{"compound": "tetragonal CsNa2BN2", "space_group": "#139", "method": "PET-OMAD-S (machine-learned potential)", "formation energy [eV per atom]": -0.55}
{"compound": "Nb5In3", "space_group": "Cmmm", "method": "PET-OMat-S (machine-learned potential)", "formation energy [eV per atom]": 0.03}
{"compound": "monoclinic BaAuAgSnGe", "space_group": "#5", "method": "r2SCAN meta-GGA", "formation energy [eV per atom]": -0.48}
{"compound": "orthorhombic Sr2Bi3", "space_group": "#71", "method": "WC", "remark": "doubtful: it includes the strain energy of another functional's geometry", "formation energy [eV per atom]": -0.75}
{"compound": "orthorhombic Ti2TaAl3", "space_group": "#65", "method": "WC", "remark": "doubtful: it includes the strain energy of another functional's geometry", "formation energy [eV per atom]": -0.36}
{"compound": "monoclinic ZnHg4SSeTe3", "space_group": "#8", "method": "r2SCAN meta-GGA", "formation energy [eV per atom]": -0.29}
{"compound": "tetragonal LaInC", "space_group": "#129", "method": "r2SCAN+rVV10", "formation energy [eV per atom]": 0.30}
{"compound": "tetragonal NiPtAu8", "space_group": "#83", "method": "r2SCAN meta-GGA", "formation energy [eV per atom]": 0.05}